Computed values

| compound | system | method | out-of-plane displacement of outer platinum atoms (positive away from the slab centre) [Å] | out-of-plane displacement of outer indium atoms (positive away from the slab centre) [Å] |
|---|---|---|---|---|
| Cu3Au-type InPt3 | (110) slab, a half layer of PtIn termination above 2 Pt | r²SCAN | -0.24 | -0.01 |